First-principles data

Within PET-OMat-S (machine-learned potential), ZrSSe [R3m] (same cell size and shape as SnSSe) is found to have a bulk modulus of 34 GPa. LaY5Al2O12 [Cm] was studied in DFT (PBEsol), where its mean electron mass equals 0.50 m_e. ScAg2Cd [Fm-3m] was studied in r2SCAN meta-GGA, where its volume equals 18.9 Å³/atom. Within DFT (PBE), InGa3AlN5 [Cm] is found to have a volume of 12.3 Å³/atom. NaMoO3 [Pm-3m] was studied in DFT-LDA, where its density equals 4.994 g/cm³, its mean distance to the nearest neighbour equals 2.065 Å, its lattice constant a equals 3.815 Å and its mean distance from the Mo site to its 6 nearest neighbours equals 1.907 Å. Within MACE-MPA-0 (machine-learned potential), CuGaW2O8 [P2] is found to have a lowest optical phonon at the zone centre (negative if imaginary) of 90.95 cm⁻¹. TiGeC2 [P63mc] ((0001)-plane biaxial strain: +0.8%) was studied in DFT-LDA, where its volume equals 12.3 Å³/atom. Within DFT (PBE), HfZrTaN3 [P3m1] (at p = 20 GPa) is found to have a change in volume of -6.121 %.